[r2SCAN with spin–orbit coupling] GaCrMn₂ (P4/mmm, tetragonal): magnetic anisotropy constant K = 0.45 MJ/m³, magnetocrystalline anisotropy energy = 0.055 meV per magnetic atom, magnetocrystalline anisotropy field μ₀H_A = 1.4 T, magnetic hardness parameter = 0.91, theoretical maximum energy product = 136 kJ/m³, μ₀M_spin = 0.83 T
[r2SCAN] Pt₄PdMn₃ (Cmmm, orthorhombic): μ0M = 0.42 T, spin polarization of the density of states at the Fermi level = -26 %